Computed values

formula; case; theory; result
Pd_Nb defect 4.1 Å beneath the Si-terminated (10-12) surface of NbSi2; -; rev-vdW-DF2; "Pd height above the topmost atoms of the clean surface -4.19 angstrom; distance of Pd from the ideal lattice position 0.08 angstrom; distance from the palladium atom to its nearest silicon neighbor 2.63 angstrom; Bader effective charge of Pd -0.56 e; maximum host-atom displacement 0.18 angstrom"
Pd_Ir defect 0.8 Å beneath the Si-terminated (011) surface of IrSi; crystal axes b, a, c in order of increasing length; rev-vdW-DF2; "Pd height above the topmost atoms of the clean surface -0.64 angstrom; distance of Pd from the ideal lattice position 0.21 angstrom; distance from the palladium atom to its nearest silicon neighbor 2.42 angstrom; distance from the palladium atom to its nearest iridium neighbor 2.80 angstrom; Bader effective charge of Pd -0.50 e; maximum host-atom displacement 0.12 angstrom"
Pd_Cu in Cu(111) (site depth 2.1 Å); -; rev-vdW-DF2; "Pd height above the topmost atoms of the clean surface -2.04 angstrom; distance of Pd from the ideal lattice position 0.02 angstrom; distance from the palladium atom to its nearest copper neighbor 2.58 angstrom; Bader effective charge of Pd -0.36 e; maximum host-atom displacement 0.07 angstrom"